{"compound": "Mg substituting for Ga, with H added, near the a-HfO2/a-InGaZnO4 interface", "system": "in the amorphous InGaZnO4, 3.1 Å away from interface 1", "method": "DFT (r2SCAN)", "remark": "one site in one model; its depth differs with its charge; not checked against measurements", "energy to release H to an interstitial site 5.8 Å into amorphous InGaZnO4, Fermi level at the VBM of amorphous InGaZnO4 [eV]": 0.08}